Calculated properties

## titanium monosulfide [P6̄m2], pressurized to 8 GPa
DFT-r2SCAN results
volume change: -4.780 %

## CsPbCO₃H [P6̄m2], pressurized to 4.5 GPa
DFT-r2SCAN results
volume change: -8.220 %

## Na2ZnSnSe4 [I-42m], at 4 GPa
DFT-HSE06 results
volume change: -10.71 %

## Fe2AsI [R3m], at 3 GPa
rev-vdW-DF2 results
volume change: -9.517 %

## Ga₂NiMgCa [P4/mmm], pressurized to 3 GPa
DFT-r2SCAN results
volume change: -4.093 %

## sodium lanthanum titanate [P4/mmm], pressurized to 7.5 GPa
DFT-r2SCAN results
volume change: -3.495 %

## Ta2NbRu3 [P4/mmm], at 10 GPa
DFT-r2SCAN results
volume change: -3.754 %

## LaSH [P-6m2], at 9 GPa
DFT-HSE06 results
volume change: -8.596 %

## PdYbAs [P6̄2m], pressurized to 2 GPa
DFT-r2SCAN results
remark: doubtful: the pseudopotential, basis or grid may have caused an error
volume change: -1.942 %

## In₂AuNi₂ [P3m1], pressurized to 4 GPa
DFT-r2SCAN results
volume change: -2.949 %

## Cr₇V [I4/mmm], pressurized to 2 GPa
DFT-r2SCAN results
volume change: -0.737 %

## carbon tetrabromide [I4̄2m], pressurized to 2 GPa
HSE06+D3 results
volume change: -20.41 %